Compound	System	Functional	Remark	ΔE relative to the polar Pca2_1 film [meV per formula unit]
barium-doped tetragonal HfO2 (space group P42/nmc) with Ba on 6.25% of its cation sites and compensating vacancies on 3.12% of its O sites	0% biaxial strain relative to the polar phase's (111) plane, lowest-energy orientation for this phase, one Hf30Ba2O62 SQS cell	LDA	the same calculation in r2SCAN+rVV10 missed its lab check; the tetragonal cell is distorted, and is tetragonal only on average	-1.4
Ba-substituted m-phase Hf0.5Zr0.5O2 (P21/c) with a Ba cation fraction of 3.12% and a compensating O-vacancy fraction of 1.56%	-3% biaxial strain relative to the polar phase's (001) plane, lowest-energy orientation for this phase, one Zr16Hf15BaO63 SQS cell	HSE06 on r²SCAN+rVV10 geometries	not checked against measurements	-36.7
strontium-doped tetragonal Hf0.5Zr0.5O2 (space group P42/nmc) with Sr on 3.12% of its cation sites and compensating vacancies on 1.56% of its O sites	0% biaxial strain relative to the polar phase's (001) plane, lowest-energy orientation for this phase, one Zr16Hf15SrO63 SQS cell	r2SCAN	the same calculation in r2SCAN+rVV10 missed its lab check; the tetragonal cell is distorted, and is tetragonal only on average	39.5
polar orthorhombic (Pca21) Hf0.5Zr0.5O2 with Y on 6.25% of the cation sites and Ta on 6.25% of the cation sites	clamped to the polar phase's (001) plane at -2% biaxial strain, in its own lowest orientation, one quasi-random Hf14Zr14Y2Ta2O64 cell	r2SCAN	not checked against measurements	-21.5
Mg-doped polar orthorhombic Hf0.5Zr0.5O2 (Pca2₁) with Mg on 6.25% of cation sites and charge-compensating vacancies on 3.12% of O sites	+2% biaxial strain relative to the polar phase's (111) plane, lowest-energy orientation for this phase, one Hf15Zr15Mg2O62 SQS cell	r²SCAN+rVV10	not checked against measurements	-0.2
ZrO2, o-phase, Pbca, antipolar	epitaxially strained to the (011) plane of the polar phase at -2% biaxial strain, in its own lowest-energy orientation	PBEsol	not checked against measurements	-14.6
strontium-doped tetragonal Hf0.5Zr0.5O2 (space group P42/nmc) with Sr on 6.25% of its cation sites and compensating vacancies on 3.12% of its O sites	+2% biaxial strain relative to the polar phase's (001) plane, lowest-energy orientation for this phase, one Hf15Zr15Sr2O62 SQS cell	HSE06 on r²SCAN+rVV10 geometries	the same calculation in r2SCAN+rVV10 missed its lab check; the tetragonal cell is distorted, and is tetragonal only on average	-9.6
monoclinic (P21/c) ZrO2 with Er on 6.25% of the cation sites and compensating vacancies on 1.56% of the O sites	clamped to the polar phase's (001) plane at 0% biaxial strain, in its own lowest orientation, one quasi-random Zr30Er2O63 cell	r2SCAN	not checked against measurements	-34.0
In-substituted m-phase HfO2 (P21/c) with an In cation fraction of 6.25% and a compensating O-vacancy fraction of 1.56%	-2% biaxial strain relative to the polar phase's (001) plane, lowest-energy orientation for this phase, one Hf30In2O63 SQS cell	LDA	not checked against measurements	-37.7
Sn-substituted Pca2₁ ZrO2, 6.25% of cation sites	+2% biaxial strain relative to the polar phase's (001) plane, lowest-energy orientation for this phase, one Zr30Sn2O64 SQS cell	HSE06 on r²SCAN+rVV10 geometries	not checked against measurements	-13.1
Y-substituted m-phase HfO2 (P21/c) with an Y cation fraction of 6.25% and a compensating O-vacancy fraction of 1.56%	+1% biaxial strain relative to the polar phase's (001) plane, lowest-energy orientation for this phase, one Hf30Y2O63 SQS cell	LDA	not checked against measurements	-38.5
Ti-doped Pbcn HfO2 (6.25 cat.% Ti)	0% biaxial strain relative to the polar phase's (001) plane, lowest-energy orientation for this phase, one Hf30Ti2O64 SQS cell	HSE06 on r²SCAN+rVV10 geometries	not checked against measurements	-10.7
tetragonal (P42/nmc) ZrO2 with Ce on 12.5% of the cation sites	clamped to the polar phase's (001) plane at -2% biaxial strain, in its own lowest orientation, one quasi-random Zr28Ce4O64 cell	r²SCAN+rVV10	this method missed its lab check	-8.4
monoclinic (P21/c) HfO2 with Mg on 6.25% of the cation sites and compensating vacancies on 3.12% of the O sites	clamped to the polar phase's (001) plane at -2% biaxial strain, in its own lowest orientation, one quasi-random Hf30Mg2O62 cell	HSE06 on r²SCAN+rVV10 geometries	not checked against measurements	-56.5
antipolar orthorhombic (Pbca) ZrO2 with La on 6.25% of the cation sites and Ta on 6.25% of the cation sites	clamped to the polar phase's (001) plane at -2% biaxial strain, in its own lowest orientation, one quasi-random Zr28La2Ta2O64 cell	HSE06 on r²SCAN+rVV10 geometries	not checked against measurements	-32.5
tin-doped HfO2, antipolar orthorhombic phase (Pbca), dopant concentration 6.25% of cation sites	0% biaxial strain relative to the polar phase's (111) plane, lowest-energy orientation for this phase, one Hf30Sn2O64 SQS cell	r2SCAN	not checked against measurements	-12.8
non-polar orthorhombic (Pbcn) HfO2 with Al on 12.5% of the cation sites and compensating vacancies on 3.12% of the O sites	clamped to the polar phase's (001) plane at -2% biaxial strain, in its own lowest orientation, one quasi-random Hf28Al4O62 cell	r2SCAN	not checked against measurements; a more distorted form of the stress-free polar phase is lower	-54.5
cerium-doped HfO2, antipolar orthorhombic phase (Pbca), dopant concentration 12.5% of cation sites	+2% biaxial strain relative to the polar phase's (111) plane, lowest-energy orientation for this phase, one Hf28Ce4O64 SQS cell	PBEsol	not checked against measurements	3.2
La-substituted m-phase HfO2 (P21/c) with a La cation fraction of 12.5% and a compensating O-vacancy fraction of 3.12%	+2% biaxial strain relative to the polar phase's (001) plane, lowest-energy orientation for this phase, one Hf28La4O62 SQS cell	LDA	not checked against measurements; the polar phase is strongly distorted	-30.1
N:HfO2 (antipolar Pbca, N on 3.12% of anion sites, compensating V_O on 1.56% of O sites)	coherent with the polar phase's (111) plane at -2% biaxial strain, in its own energetically preferred orientation, Hf32O61N2 simulation cell	r2SCAN	not checked against measurements	-13.8
monoclinic (P21/c) Hf0.5Zr0.5O2 with Lu on 6.25% of the cation sites and compensating vacancies on 1.56% of the O sites	clamped to the polar phase's (111) plane at +2% biaxial strain, in its own lowest orientation, one quasi-random Hf15Zr15Lu2O63 cell	PBEsol	not checked against measurements	-13.7
antipolar orthorhombic (Pbca) Hf0.5Zr0.5O2 doped with 12.5 cat.% Y, charge-compensated by oxygen vacancies on 3.12% of the O sites	0% biaxial strain relative to the polar phase's (111) plane, lowest-energy orientation for this phase, one Hf14Zr14Y4O62 SQS cell	r2SCAN	not checked against measurements	-1.8
nonpolar orthorhombic Pbcn polymorph of HfO2 at an La cation fraction of 6.25% and a compensating O-vacancy site fraction of 1.56%	-2% biaxial strain relative to the polar phase's (001) plane, lowest-energy orientation for this phase, one Hf30La2O63 SQS cell	r²SCAN+rVV10	not checked against measurements	44.3
antipolar orthorhombic (Pbca) Hf0.5Zr0.5O2 doped with 6.25 cat.% Ba, charge-compensated by oxygen vacancies on 3.12% of the O sites	+2% biaxial strain relative to the polar phase's (001) plane, lowest-energy orientation for this phase, one Hf15Zr15Ba2O62 SQS cell	LDA	not checked against measurements	-41.5